## gaseous Al(NH2)2⁻, anion of: diamidoaluminium
ωB97M-V//ωB97X-D3(BJ) results
2S+1 (ground state): 1

## gaseous Ni(EtCp), name: (ethylcyclopentadienyl)nickel
ωB97M-V//ωB97X-D3(BJ) results
2S+1 (ground state): 2

## gaseous InH(NH2)⁺, cation of: amidohydridoindium
ωB97M-V//ωB97X-D3(BJ) results
remark: a structure keeps a stray imaginary mode
2S+1 (ground state): 1

## gaseous MoCp2F, name: bis(cyclopentadienyl)fluoromolybdenum
ωB97M-V//ωB97X-D3(BJ) results
2S+1 (ground state): 2

## gaseous FeOBr2, name: dibromooxoiron
ωB97M-V//ωB97X-D3(BJ) results
2S+1 (ground state): 5

## gaseous FeF⁺, cation of: iron monofluoride
ωB97M-V//ωB97X-D3(BJ) results
2S+1 (ground state): 5

## gaseous VBr⁻, anion of: vanadium monobromide
ωB97M-V//ωB97X-D3(BJ) results
remark: a ground state's spin is unsure
2S+1 (ground state): 4

## gaseous SiBr2I⁺, cation of: dibromoiodosilyl radical
ωB97M-V//ωB97X-D3(BJ) results
2S+1 (ground state): 1